Simulation summary

Within DFT-PBE, CoP2 (P2_1/c) is found to have a net magnetization of 0.00 μB/atom.